Calculated properties

- hexafluoroacetylacetone (enol) adsorbed on bare wurtzite ZnO(10-10), coverage 0.75 × 10¹⁴ cm⁻², molecular state: r2SCAN+rVV10 (remark: not checked against measurements; at best metastable, as a reacted form is lower in r2SCAN+rVV10) adsorption energy (negative if bound) -2.02 eV
- single Nb atom adsorbed at a close-packed step of V(110): transition-state theory on RPBE with PBEsol's prefactor (remark: the same calculation in r2SCAN+rVV10 missed its lab check on barriers; the prefactor is assumed, and may be tenfold off; only a scale, as the barrier is under 3 kT) exchange-mediated step-descent rate per path, 400 °C 1.8e+11 s⁻¹
- adsorbate-free rutile-type SnO2(110), ordered monolayer of the amine C4H11N (R-NH2 → RNH2*, R = butyl), packing density 4.66 molecules/nm², 2 per supercell: rev-vdW-DF2 (remark: sensitive to the slab's thickness; not every molecule is bonded to the surface) number of gauche defects in the tails 0 per cell, average number of molecule–surface bonds 0.5 per molecule, adsorbate–substrate bond distance r(N–Sn) 2.24 angstrom
- aluminum arsenide (AlAs) (F-43m, No. 216), under uniaxial tension along [210], all other stress components relaxed: r2SCAN meta-GGA volume strain ε_V in tension at ε = 15% 6.3 %, volume strain ε_V in tension at ε = 17.5% 7.1 %, volume strain ε_V in tension at ε = 20% 7.9 %, volume strain ε_V in tension at ε = 22.5% 8.3 %, volume strain ε_V in tension at ε = 25% 8.5 %, volume strain ε_V in tension at ε = 27.5% 7.6 %
- amorphous In-Ga-Zn oxide (In:Ga:Zn = 1:1:4), H on metal at an O vacancy holding one H (charge -1; with two electrons trapped on metals): r2SCAN meta-GGA (remark: such values missed their lab check, which had only other elements; a learned potential made the glass; most sites may ionize in a larger cell; some sites include a lasting rearrangement of the glass; most sites are probably less stable than at charge +1) ²H quadrupole coupling constant magnitude C_Q averaged over the 9 sites where the ²H bonds to 2 Zn 0.063 MHz, ²H quadrupole coupling constant magnitude C_Q averaged over the 3 sites where the ²H bonds to 3 Zn 0.046 MHz
- transition state in the aqueous oxidation of the Ge-Ge bond of Ge(SiH3)2(OH)-GeH3 (a cluster model of SiGe) by peracetic acid, 3 further explicit waters, etchant at 1 mol/L, one-step oxidation; at this point: 2 Ge-O bonds form, Ge-Ge breaks, O-O breaks and H transfer: B3LYP-D4/C-PCM interatomic distance r(Ge-Ge) for the bond to the departing group 2.549 angstrom, magnitude of the imaginary vibrational frequency 486 cm-1, length of the partially formed Ge-O bond 2.125 angstrom, entering group–reaction centre–leaving group angle 63 deg
- tetragonal (P42/nmc) Hf0.5Zr0.5O2:N,F with anion-site concentrations of 1.56% N and 1.56% F, zero stress, one Hf16Zr16O62NF special quasirandom structure (SQS): HSE06 on r2SCAN+rVV10 geometries (remark: not checked against measurements) calculated bandgap energy (counting any defect levels) 5.4 eV
- clean Cu(111) + 6.1 O/nm², recoil ejection of O from the surface, T = 0 K, cell area A = 0.66 nm², outward recoil ⊥ surface, outermost O bound to 3 substrate Cu atoms: r2SCAN+rVV10 on r2SCAN geometries (remark: the same calculation in r2SCAN missed its lab check on differences between elements' cohesive energies) energy cost of removing a neutral oxygen atom with all atomic positions fixed 4.59 eV